3C-SiC, Ba incorporated on the Si sublattice (BaSi), RTA at 300 K, q = +2, S = 4/2, n_def = 1×10²⁰ cm⁻³, without phonon–carrier scattering / PBEsol (partly with r²SCAN force constants) + T-matrix and Boltzmann transport (remark: the same calculation in r2SCAN missed its lab check on dopants that give free carriers; the defect's scattering is probably a little low; leaves out scattering by the defect's spin or reorientation; may not be converged in the phonon mesh) / cut-off frequency below which phonon modes account for 50% of the lattice heat conduction: 5.3 THz / MFP below which phonons contribute 50% of the lattice thermal conductivity: 130 nm
α-Al2O3, Fe incorporated on the Al sublattice (FeAl), RTA at 300 K, q = +2, S = 3/2, n_def = 1×10²⁰ cm⁻³, without phonon–carrier scattering / HSE06 (partly with r²SCAN force constants) + T-matrix and Boltzmann transport (remark: the same calculation in r2SCAN missed its lab check on dopants that give free carriers; the defect's scattering is probably a little low; leaves out scattering by the defect's spin or reorientation) / cut-off frequency below which phonon modes account for 50% of the lattice heat conduction: 4.3 THz / MFP below which phonons contribute 50% of the lattice thermal conductivity: 61 nm
periclase (MgO), As incorporated on the Mg sublattice (AsMg), +1 charge state, 1 × 10²⁰ defects per cm³, at 300 K within the relaxation time approximation, excluding scattering by free carriers / HSE06 (partly with r²SCAN force constants) + T-matrix and Boltzmann transport (remark: the same calculation in r2SCAN missed its lab check on dopants that give free carriers; the defect's scattering is probably a little low) / cut-off frequency below which phonon modes account for 50% of the lattice heat conduction: 6.1 THz / MFP below which phonons contribute 50% of the lattice thermal conductivity: 35 nm